Computed values

We ran HSE06 on neutral interstitial S in orthorhombic BaScAuS3 (space group Cmcm) (36-atom cell) and found that its calculated largest gap near EF is 2.175 eV and its calculated ε(lowest unoccupied) − ε(highest occupied) is 2.175 eV.

When orthorhombic InGa3P2As2 (space group Pmm2) is calculated with TASK, the calculated largest gap near EF is 1.825 eV and the calculated ε(lowest unoccupied) − ε(highest occupied) is 1.825 eV.